Compound, Space group, Case, Functional, Remark, Result
SrGa2S2Se2, Cccm, -, HSE12, -, calculated band gap 3.57 eV
NaLa2AgTe4, P2/m, -, r2SCAN meta-GGA, -, calculated band gap 1.57 eV
orthorhombic MnCd₃O₄, #47, -, HSE06 hybrid DFT, -, max. atomic spin moment ms 4.487 μB
cubic Pt₃Si, #221, -, SCAN, -, atomic volume 14.1 A^3/atom
orthorhombic MgSnAsP, #24, -, DFT (PBEsol), doubtful, direction-averaged optical dielectric constant 10.62; polarization-averaged long-wavelength refractive index 3.259
tetragonal LaSc₂Ga₃, #123, "(001) biaxial strain, ε = +0.8%", DFT (PBEsol), -, lowest zone-center optical phonon frequency (negative if imaginary) 77.78 cm-1
tetragonal Ti₂Si₃C₅, #119, -, DFT (PBEsol), without LO-TO splitting, top zone-centre optical mode 845 cm-1
HfNbC, R3m, -, DFT (PBEsol), -, atomic volume 14.8 A^3/atom
tetragonal ZnSn₄SeTe₄, #107, -, HISS, -, calculated band gap 0.00 eV
tetragonal Ti₃ZnIn₂, #123, -, r2SCAN meta-GGA, -, atomic volume 17.7 A^3/atom
orthorhombic ZrNi₅, #65, +0.8% uniaxial deformation along [010], r2SCAN meta-GGA, -, atomic volume 12.1 A^3/atom
tetragonal TaNbPt₄Al₆, #139, -, HISS, -, calculated band gap 0.00 eV
tetragonal ordered Ta₁.₇₅Nb₀.₂₅Pt, #107, -, DFT (PBEsol), -, electronic DOS in a window of about ±0.4 eV centered on the Fermi energy 0.778 states/eV per atom; G_VRH 79.23 GPa; VRH Young's modulus 213.4 GPa; maximum zone-centre vibrational frequency of the computational cell 219.1 cm-1; Nb₂Pt–Ta₂Pt mixing energy (P4/nmm endmembers as reference) -5.362 meV atom⁻¹; polycrystalline Poisson's ratio ν (Hill average) 0.347
tetragonal Sr₂HfSe₄, #139, -, OFR2, -, electron effective mass m* 0.22 m0
cubic MoSi, #198, -, HSE06 hybrid DFT, doubtful: it includes the strain energy of another functional's geometry, formation energy from the elements -0.35 eV per atom
monoclinic Sn₃TeS₃Se₂, #8, -, r2SCAN-L, doubtful: it includes the strain energy of another functional's geometry, formation energy from the elements -0.37 eV per atom